First-principles data

We ran SevenNet-0 (machine-learned potential) on the (010) surface of Mo2Nb (Fmmm) (4.5 Å slab) and found that its surface energy is 2.33 J/m². We ran PBEsol on the (100) surface of VRuO4 (Cmmm) (6.5 Å slab) and found that its surface energy is 1.09 J/m². When the (001) surface of CuAg (C2/m) (17.2 Å slab) is calculated with MACE-MPA-0 (machine-learned potential), the surface energy is 0.89 J/m². We ran LDA on the (11-20) surface of ordered In0.5Al0.5N (R-3m) (9.2 Å slab) (remark: doubtful: it includes the strain energy of another functional's geometry) and found that its surface energy is 2.05 J/m². We ran MACE-MPA-0+D3(BJ) (machine-learned potential) on the (11-20) surface of rhombohedral NbLiO3 (R3c) (7.7 Å slab) and found that its surface energy is 1.33 J/m². We ran SevenNet-0 (machine-learned potential) on the (001) surface of C49 ZrSi2 (9.1 Å slab) and found that its surface energy is 1.69 J/m². We ran SevenNet-l3i5 (machine-learned potential) on the (100) surface of gamma-TiCu (P4/nmm) (6.2 Å film) and found that its surface energy is 1.86 J/m². We ran SCAN on the (110) surface of zinc-blende HgSe (F-43m) (13.0 Å slab) (remark: doubtful: it includes the strain energy of another functional's geometry) and found that its surface energy is 0.16 J/m². We ran PET-MAD-S 1.6 (machine-learned potential) on the (010) surface of PdTiSi2 (Pmn21) (5.7 Å slab) and found that its surface energy is 1.01 J/m². We ran PET-OMAD-S (machine-learned potential) on the (110) surface of TiTaSi4 (F222) (4.1 Å film) and found that its surface energy is 1.99 J/m². Experiment gives MgO (Fm-3m) a mean surface energy of 1.2 J/m² (approximate experimental value). When the (11-20) surface of wurtzite MgO (P63mc) (5.0 Å slab) is calculated with rigid-ion Morse (force field), the surface energy is 1.28 J/m². When the (11-20) surface of δ-WN (14.3 Å slab) is calculated with PBE, the surface energy is 1.66 J/m². We ran r2SCAN+rVV10 on the (010) surface of GeZrO4 (Cmmm) (6.7 Å film) (remark: doubtful: it includes the strain energy of another functional's geometry) and found that its surface energy is 1.23 J/m². When the (11-20) surface of Zn2HgTe3 (P3m1) (4.4 Å slab) is calculated with LDA (remark: doubtful: it includes the strain energy of another functional's geometry), the surface energy is 0.28 J/m². We ran RPBE on the (100) surface of CoRuV2Si2 (Pmn21) (3.7 Å slab) (remark: doubtful: it includes the strain energy of another functional's geometry) and found that its surface energy is 2.28 J/m². When the (10-10) surface of NiPd (P-3m1) (6.9 Å slab) is calculated with PBEsol, the surface energy is 1.71 J/m². When the (100) surface of WGeSi (I4mm) (8.1 Å slab) is calculated with r2SCAN+SOC (remark: doubtful: it includes the strain energy of another functional's geometry), the surface energy is 2.40 J/m². When the (100) surface of AlGaO3 (Pmn21) (7.7 Å slab) is calculated with PBEsol (remark: doubtful: the cells may differ in a second way, such as a distortion that only some of them made, so their differences needn't come from the stated change), the surface energy is 1.19 J/m². We ran PW91 on the (100) surface of MnP-type NiSi (Pnma) (10.3 Å slab) (remark: doubtful: it includes the strain energy of another functional's geometry) and found that its surface energy is 2.06 J/m². We ran PBE on the (10-10) surface of Ta2ZrC3 (P-3m1) (8.3 Å slab) (remark: doubtful: it includes the strain energy of another functional's geometry) and found that its surface energy is 3.58 J/m². When the (110) surface of SnSSe (I41md) (5.3 Å slab) is calculated with LDA, the surface energy is 0.42 J/m². We ran PBE on the (11-20) surface of CuPt-ordered In0.5Ga0.5Sb (8.9 Å slab) (remark: doubtful: it includes the strain energy of another functional's geometry) and found that its surface energy is 0.38 J/m². When the (010) surface of ordered NiGe0.5Si0.5 (Pmc21) (16.9 Å slab) is calculated with PET-OMat-S (machine-learned potential), the surface energy is 1.80 J/m². When the (100) surface of ordered PtGe0.5Si0.5 (Pmn21) (7.3 Å slab) is calculated with WC (remark: doubtful: it includes the strain energy of another functional's geometry), the surface energy is 1.59 J/m². Measurements on ZnTe (F-43m) find a surface energy of 0.56 J/m² ((110) face, fracture energy, fracture experiments). We ran PBE on the (11-20) surface of wurtzite ZnTe (P63mc) (12.8 Å slab) (remark: doubtful: it includes the strain energy of another functional's geometry) and found that its surface energy is 0.19 J/m². When the (11-20) surface of SnGeSeTe (R3m) (8.4 Å slab) is calculated with r2SCAN+rVV10 (remark: doubtful: it includes the strain energy of another functional's geometry), the surface energy is 0.36 J/m². When the (100) surface of MnTiBa2Sb4 (I-4m2) (11.1 Å slab) is calculated with r2SCAN (remark: doubtful: it includes the strain energy of another functional's geometry), the surface energy is 0.76 J/m². When the (010) surface of CoTe2 (Pnnm) (18.6 Å slab) is calculated with LDA (remark: doubtful: it includes the strain energy of another functional's geometry), the surface energy is 0.59 J/m². When W (Im-3m) is measured, the mean surface energy is 2.8 J/m² (crystal-vapor). When the (111) surface of W (3.6 Å slab) is calculated with PBE (remark: doubtful: it includes the strain energy of another functional's geometry), the surface energy is 3.63 J/m². When the (10-10) surface of TiHf2N3 (P-3m1) (8.2 Å slab) is calculated with PET-MAD-S 1.6 (machine-learned potential), the surface energy is 2.82 J/m². In experiments on Sn (I41/amd), the mean surface energy is 0.673 J/m² (at melting point, in vacuum, zero creep). We ran PET-OMAD-S (machine-learned potential) on the (001) surface of white tin (Sn) (12.9 Å slab) and found that its surface energy is 0.50 J/m². We ran LDA on the (11-20) surface of ordered Hg0.5Zn0.5S (P3m1) (5.9 Å slab) (remark: doubtful: it includes the strain energy of another functional's geometry) and found that its surface energy is 0.51 J/m².